{"compound": "gas-phase protolysis of bis(ethylene)(cyclopentadienyl)rhodium(I) with PH3 to Rh(C2H4)2(PH2) + CpH", "method": "transition-state theory with Eckart tunneling on ωB97M-V//ωB97X-D3(BJ)", "remark": "this method missed its lab check on rates", "log10 P_rxn (per collision, T = 100 °C, high-pressure limit)": -25.1, "log10 P_rxn (per collision, T = 200 °C, high-pressure limit)": -20.9, "log10 P_rxn (per collision, T = 300 °C, high-pressure limit)": -18.0, "log10 P_rxn (per collision, T = 400 °C, high-pressure limit)": -16.0}
{"compound": "α-aluminum(III) oxide", "space_group": "R-3c, rhombohedral", "system": "H–Hf complex (H_i–Hf_Al), charge +1, spin 1/2, about C1 symmetry, nucleus: Al with 6 O at 1.89 to 1.93 Å and 1 H at 1.93 Å, 1.93 Å from the atom with the most spin", "method": "r2SCAN on HSE06 geometries", "remark": "this charge is never the stable one; the isotropic part lacks core polarization", "isotropic ²⁷Al HFCC [MHz]": -16.5, "²⁷Al dipolar hyperfine coupling b (A_∥ = a_iso + 2b) [MHz]": 0.65}
{"compound": "reaction Sc(acac)3* → Sc(CH3C(O)CHC(CH2)O)(acac)2* + H* on Al/Sc-terminated Al3Sc(111) precovered with 3.4 C2H5 per nm²", "system": "2.03 nm² cell, acac: acetylacetonate", "method": "harmonic transition-state theory on rev-vdW-DF2", "remark": "this method missed its lab check on clean surfaces' barriers; the layer rearranges into a higher form than its reference, and a lower one may exist; may be too fast, as any rise to the separated fragments isn't counted", "log10 k_fwd (s⁻¹) at 200 °C": 3.9, "log10 k_fwd (s⁻¹) at 300 °C": 5.7, "log10 k_fwd (s⁻¹) at 400 °C": 6.9}
{"compound": "(110) surface of silicon with every outermost atom terminated by a single hydrogen atom", "system": "etch step (*Si)(*SiH)Si(OH)2 + HF(g) → (*Si)SiF(OH)2 + *SiH2 (HF breaking the Si-Si chain bond; once the site has reacted with 1 H2O), cell area 1.25 nm²", "method": "HSE06-D3(BJ)//r2SCAN+rVV10 with a CCSD(T) cluster correction", "remark": "not checked against measurements", "energy of adsorption before reaction (negative = favourable) [eV]": -0.46, "product energy relative to the separated reactants [eV]": -0.57}
{"compound": "La2O3 in the amorphous state", "system": "reaction La-O + NH3 → La-NH2 + H-O of one molecule with one La-O bond, for a single typical 2.46 Å bond, target La 7-fold coordinated by O, leaving O 4-fold by La at 104°, 106° and 135° to the bond", "method": "transition-state theory on r2SCAN+rVV10", "remark": "not checked against measurements; a learned potential made the glass; other bonds change too; includes the molecule's move from another atom, where it may react more easily; the attacked bond doesn't fully break; no tunnelling or back reaction", "pre-exponential factor including the ZPE term at 25 °C (log10 of the value in s⁻¹)": 15.1, "pre-exponential factor including the ZPE term at 400 °C (log10 of the value in s⁻¹)": 14.2, "pre-exponential factor including the ZPE term at 900 °C (log10 of the value in s⁻¹)": 14.0}
{"compound": "m-hafnium(IV) oxide", "system": "Lu–C complex (LuHf–CO), charge 0, spin 1/2, on the O site with 3 Hf at a mean 2.08 Å, about C1 symmetry, nucleus: O with 3 Hf at 2.04 to 2.13 Å, 2.72 Å from the atom with the most spin", "method": "DD-PBE0 on HSE06 geometries", "remark": "the sign means little, as η is near 1", "¹⁷O NQCC [MHz]": -0.74}
{"compound": "amorphous Ga-Zn oxide (Ga:Zn = 2:1)", "system": "Zn atom (bonded to 4 O at 1.90 to 2.25 Å), defect-free, quenched sample 6", "method": "LAK on r2SCAN geometries", "remark": "such values missed their lab check; a learned potential made the glass", "electric quadrupole interaction constant C_Q(⁶⁷Zn) [MHz]": 47.5}
{"compound": "indium zinc oxide (amorphous, 1 In per 1 Zn)", "system": "H atom (neighbours In at 1.95 Å (which has 5 O), In at 1.95 Å (5 O); nearest O at 2.66 and 2.67 Å) at an O vacancy holding two H (charge 0; as two H on metals; the missing O was bonded to 3 In; nearest metals In at 1.9 Å, In at 2.3 Å, In at 2.4 Å, Zn at 3.2 Å and Zn at 3.3 Å)", "method": "LAK on r2SCAN geometries", "remark": "such values missed their lab check, which had only other elements; a learned potential made the glass; includes a lasting rearrangement of the glass", "²H quadrupolar coupling constant (C_Q) [MHz]": 0.061, "quadrupolar asymmetry parameter η_Q": 0.05}
{"compound": "amorphous phase of In-Ga-Zn-O with 3:2:1 cation stoichiometry", "system": "Ga atom (bonded to 4 O at 1.79 to 1.93 Å), quenched sample no. 6, free of defects", "method": "LAK on r2SCAN geometries", "remark": "such values missed their lab check; a learned potential made the glass", "C_Q(⁷¹Ga) [MHz]": 20.9}
{"compound": "β-gallium sesquioxide", "system": "Cl–Ca complex (ClO–CaGa), charge +2, spin 1, on the Ga site with 4 O at a mean 1.84 Å and the O site with 3 Ga at a mean 1.91 Å, about C1 symmetry, nucleus: O with 2 Ga at 1.89 to 2.00 Å and 1 Ca at 2.18 Å, with the most spin", "method": "HSE06", "local p-channel spin population (PAW-sphere projection) [electrons]": 0.669}
{"compound": "a free-standing (110) film of 9 cation layers cut from rock salt (Fm-3m) GaN", "system": "bare", "method": "PBEsol on r2SCAN+rVV10 geometries", "remark": "not checked against measurements; unsure, as the film's gap is nearly or fully closed in r2SCAN+rVV10; it may have no barrier to the lower form; only metastable", "surface energy (mean of both faces) [J/m2]": 1.93, "energy relative to bulk wurtzite (P63mc) [meV per cation]": 1210.7, "magnitude of the vacuum potential step across the slab [eV]": 0.01}
{"compound": "aluminium", "space_group": "Fm-3m, cubic", "system": "Ar at an interstitial site (Ar_i), minimum-energy Ar_Al kick-out configuration, Ar adjacent to 15 Al, Al host atoms displaced from lattice sites", "method": "r²SCAN", "energy quantum of the softest of the three localised argon vibrations with the host held fixed [meV]": 21, "ħω_2 of Ar in the frozen host (ω_1 ≤ ω_2 ≤ ω_3) [meV]": 24, "highest vibrational mode energy ħω of Ar (host atoms fixed) [meV]": 25}
{"compound": "antipolar orthorhombic (Pbca) ZrO2 with S on 3.12% of the anion sites", "system": "unstrained Zr32O62S2 supercell", "method": "LDA", "remark": "not checked against measurements", "shortest pseudocubic lattice parameter [angstrom]": 5.012, "intermediate pseudo-cubic cell parameter [angstrom]": 5.052, "maximum pseudocubic lattice parameter [angstrom]": 5.252}
{"compound": "tantalum disilicide", "space_group": "P6222, hexagonal", "system": "off-center B on Ta's site", "method": "r²SCAN", "remark": "not checked against measurements; only metastable, as the same atoms are lower as a pair", "defect formation energy relative to the lowest-energy B site at the Si-rich limit where a native defect becomes spontaneous [eV]": 0.93}
{"compound": "amorphous In-Ga-Zn oxide (In:Ga:Zn = 1:3:6)", "system": "O atom (bonded to 1 In, 1 Ga and 2 Zn; 2.56 Å from the defect) at an O vacancy with one H 2.9 Å away (charge -1; as H on metal; the missing O was bonded to 1 Ga and 2 Zn; the metals nearest to the vacant site are Ga at 1.5 Å, Zn at 1.7 Å, Zn at 1.8 Å, Zn at 2.7 Å and Ga at 3.3 Å)", "method": "HSE06 on r2SCAN geometries", "remark": "such values missed their lab check; a learned potential made the glass; metals trap two of the electrons, and in HSE06 such forms are almost never as stable as charge +1", "electric quadrupole coupling constant C_Q of the O-17 nucleus [MHz]": -2.75}
{"compound": "ordered Hf0.5Zr0.5O2", "space_group": "Pc, monoclinic", "system": "Y–Ga complex (YZr–GaHf), polar orthorhombic phase, Hf and Zr in alternate (001) planes, charge -1, spin 1/2, about C1 symmetry, nucleus: Zr with 7 O at 2.00 to 2.30 Å, 3.15 Å from the atom with the most spin", "method": "HSE06", "remark": "this charge is never the stable one; the isotropic part is numerically unsure by about 3 MHz; the isotropic part lacks core polarization", "⁹¹Zr principal hyperfine coupling constant of smallest magnitude [MHz]": 2.04, "intermediate-magnitude principal value of the ⁹¹Zr hyperfine tensor [MHz]": 2.33, "A(⁹¹Zr) principal value (largest in magnitude) [MHz]": 2.34}
{"compound": "cubic gallium monoarsenide", "system": "B-on-As substitution (BAs), net charge -2 e", "method": "r2SCAN + T-matrix", "remark": "not checked against measurements; the defect's scattering is probably a little low; a charged defect's resonance can depend on the cell's size", "lowest resonant phonon-scattering frequency, sharp or broad, from the scattering phase shifts [THz]": 3.6}
{"compound": "amorphous phase of In-Ga-Zn-O with 2:3:1 cation stoichiometry", "system": "Ga atom (neighbours O at 1.82, 1.83 and 1.86 Å; H at 1.64 Å; nearest metal Ga at 3.01 Å; 1.64 Å from the defect) at an O vacancy holding two H (charge +2; as one H on metal and a hydroxyl; the missing O was bonded to 1 In and 2 Ga; nearest metals Ga at 1.9 Å, In at 1.9 Å, Ga at 3.1 Å, Ga at 3.2 Å and Ga at 3.6 Å)", "method": "LAK on r2SCAN geometries", "remark": "such values missed their lab check; a learned potential made the glass; includes a lasting rearrangement of the glass", "C_Q(⁷¹Ga) [MHz]": 11.7, "quadrupolar asymmetry parameter η_Q": 0.24}
{"compound": "O absorbed interstitially just under the (10-11) surface of Ru", "system": "10 O adatoms per cell (15.1 nm⁻²), the most weakly bound one moved to its preferred site between 2.15 and 4.3 Å deep while the rest remain adsorbed", "method": "rev-vdW-DF2", "remark": "this method missed its lab check on pure metals", "energy with respect to surface-adsorbed O [eV]": 2.32}
{"compound": "baddeleyite (zirconium(IV) oxide)", "system": "vacancy–Nb complex (VO–NbZr), defect charge +1, O site with CN = 3, host d(O–Zr) = 2.05–2.16 Å", "method": "r²SCAN", "remark": "the vacancy's electrons may be shared out unevenly", "average net Bader charge of 3 oxygen atoms at a distance of 3.1 Å from the defect centre [e]": -1.32, "net Bader charge of one oxygen atom located 3.3 Å from the centre of the defect [e]": -1.36, "average net Bader charge of 3 oxygen atoms at a distance of 3.6 Å from the defect centre [e]": -1.33, "net Bader charge of one oxygen atom located 3.9 Å from the centre of the defect [e]": -1.36, "net Bader charge of one zirconium atom located 4.0 Å from the centre of the defect [e]": 2.66, "net Bader charge of one oxygen atom located 4.1 Å from the centre of the defect [e]": -1.35}
{"compound": "hydroxylated anatase TiO2(001), with 4.7 terminal OH per nm²", "system": "O atom (bonded to H and C; donating an H bond to O) of intact adsorbed EtCOOH, coverage 0.78 per nm²", "method": "r2SCAN on r2SCAN+rVV10 geometries", "remark": "the real surface's full reconstruction is left out", "Bader atomic charge q(O) in the electronic ground state [e]": -1.23, "Bader charge of O with the core hole (hole charge included) [e]": -0.70, "extra electrons in the adsorbate's Bader volumes with the core hole relative to the ground state (overestimate of charge transfer)": 0.20}
{"compound": "bare (110)-oriented tantalum surface", "system": "surface Ta atom (bonded to 10 Ta, and to 2 C of the adsorbate; level with the adsorbate-free surface's top heavy atom; one of 2 alike) beside intact adsorbed hexafluoroacetylacetone (enol), surface concentration Γ = 0.81 nm⁻²", "method": "PBEsol ΔSCF on r2SCAN+rVV10 geometries", "remark": "its lab check passed, but had no case like this", "Ta 4f7/2 core-level binding energy relative to E_F (calibrated against one experimental peak) [eV]": 21.93, "E_B(Ta 4f7/2) − E_B(substrate Ta 4f7/2) [eV]": 0.36}
{"compound": "low-cristobalite SiO2(101) carrying 4.9 single (Q³) SiOH groups per 100 Å²", "system": "reaction O-Zr(C5H5)(NMe2)2* + H2 → O-ZrH(C5H5)(NMe2)* + HNMe2 (co-reactant's ligand exchange; following O-H* + ZrCp(NMe2)3 → O-Zr(C5H5)(NMe2)2* + HNMe2; the grafted Zr is bonded to one O of the surface), cell area 1.63 nm²", "method": "HSE06-D3(BJ)//r2SCAN+rVV10", "remark": "r2SCAN+rVV10 missed its lab check on barriers; other bonds change too", "reverse barrier from the adsorbed products [eV]": 1.04}
{"compound": "bixbyite In2O3(111), hydroxylated, bridging OH at 3.4 per nm²", "system": "etch step *In + *OH + HF(g) + NH3(g) → *In-F + H2O(g) + NH3(g) (HF turning OH into H2O, with NH3 as the proton's relay), cell area 1.78 nm²", "method": "r2SCAN+rVV10", "remark": "the saddle covers only a later part of the step", "In-F distance at the transition state (a bond that the reaction forms) [Å]": 2.10, "N-H distance at the transition state (a bond that the reaction forms) [Å]": 1.04, "O-H distance at the transition state (a bond that the reaction forms) [Å]": 1.14, "scissile F–H bond length in the transition structure [angstrom]": 1.72, "scissile N–H bond length in the transition structure [angstrom]": 1.39, "O···In distance in the TS, shorter of the two bonds that break [angstrom]": 2.22}